Computed values

crystal	symmetry	functional	result
hafnium monosulfide	I41md	DFT-r2SCAN	electron occupation of the 5d subshell per hafnium atom 3.2; electron occupation of the 3p subshell per sulfur atom 4.4; band center ε_3p − E_VBM of occupied S states -6.03 eV
Mg5ZnGa4	P4/mmm	DFT-r2SCAN	electron occupation of the 3d subshell per zinc atom 10; E_F-referenced center of mass of the occupied Zn 3d partial DOS -7.72 eV; electron occupation of the 4s subshell per gallium atom 1.6; E_F-referenced center of mass of the occupied Ga 4s partial DOS -5.98 eV; electron occupation of the 4p subshell per gallium atom 2.8; E_F-referenced center of mass of the occupied Ga 4p partial DOS -3.06 eV
LiGd2OsO6	P21/c	DFT-r2SCAN	electron occupation of the 2p subshell per oxygen atom 4.9; band center ε_2p − E_VBM of occupied O states -3.51 eV
Ca2ZrRuO6	P21/c	DFT-r2SCAN	electron occupation of the 4d subshell per zirconium atom 1.9; E_F-referenced center of mass of the occupied Zr 4d partial DOS -5.00 eV; electron occupation of the 4d subshell per ruthenium atom 5.8; E_F-referenced center of mass of the occupied Ru 4d partial DOS -4.08 eV; electron occupation of the 2p subshell per oxygen atom 5.1; E_F-referenced center of mass of the occupied O 2p partial DOS -4.15 eV
chromium(II) orthophosphate	P-1	r2SCAN+U	electron occupation of the 3d subshell per chromium atom 4.4; band center ε_3d − E_VBM of occupied Cr states -1.35 eV; electron occupation of the 3p subshell per phosphorus atom 1.1; band center ε_3p − E_VBM of occupied P states -7.32 eV; electron occupation of the 2p subshell per oxygen atom 5.1; band center ε_2p − E_VBM of occupied O states -5.12 eV
Gd(NO3)3·6H2O	P-1	r2SCAN+rVV10	electron occupation of the 2p subshell per nitrogen atom 1.8; band center ε_2p − E_VBM of occupied N states -7.61 eV; electron occupation of the 1s subshell per hydrogen atom 0.4; band center ε_1s − E_VBM of occupied H states -6.63 eV; electron occupation of the 5d subshell per gadolinium atom 1.1; band center ε_5d − E_VBM of occupied Gd states -3.61 eV
BaCaAl4O8	P-31m	DFT-r2SCAN	electron occupation of the 5p subshell per barium atom 5.9; band center ε_5p − E_VBM of occupied Ba states -10.34 eV; electron occupation of the 3p subshell per aluminum atom 0.7; band center ε_3p − E_VBM of occupied Al states -3.06 eV; electron occupation of the 2p subshell per oxygen atom 5.3; band center ε_2p − E_VBM of occupied O states -1.95 eV
Pd8Sn2Bi	Immm	DFT-r2SCAN	electron occupation of the 4d subshell per palladium atom 9.4; E_F-referenced center of mass of the occupied Pd 4d partial DOS -2.94 eV; electron occupation of the 5s subshell per tin atom 1.3; E_F-referenced center of mass of the occupied Sn 5s partial DOS -8.25 eV; electron occupation of the 5p subshell per tin atom 2.6; E_F-referenced center of mass of the occupied Sn 5p partial DOS -3.91 eV
RhRuNbO6	P-31c	DFT-r2SCAN	electron occupation of the 2p subshell per oxygen atom 4.8; E_F-referenced center of mass of the occupied O 2p partial DOS -4.69 eV
Na2InGaO4	P2/m	DFT-r2SCAN	electron occupation of the 4p subshell per gallium atom 0.8; band center ε_4p − E_VBM of occupied Ga states -2.89 eV; electron occupation of the 2p subshell per oxygen atom 5.1; band center ε_2p − E_VBM of occupied O states -1.72 eV
Mg2CuAu4	I4/mmm	DFT-r2SCAN	electron occupation of the 3d subshell per copper atom 9.8; E_F-referenced center of mass of the occupied Cu 3d partial DOS -2.82 eV; electron occupation of the 5d subshell per gold atom 9.8; E_F-referenced center of mass of the occupied Au 5d partial DOS -4.92 eV
AgAuTe2	P4/mmm	DFT-r2SCAN	electron occupation of the 4d subshell per silver atom 9.8; E_F-referenced center of mass of the occupied Ag 4d partial DOS -4.56 eV; electron occupation of the 5d subshell per gold atom 9.6; E_F-referenced center of mass of the occupied Au 5d partial DOS -4.41 eV; electron occupation of the 5s subshell per tellurium atom 1.9; E_F-referenced center of mass of the occupied Te 5s partial DOS -11.52 eV